Computed values

Within r2SCAN, ordered Ba0.5Ca0.5Y2 (No. 123) is found to have a formation enthalpy of 0.2 eV per atom.
GaAlMgO4 (No. 74) was studied in PET-OMAD-S (machine-learned potential), where its mean atomic volume equals 10 A^3/atom.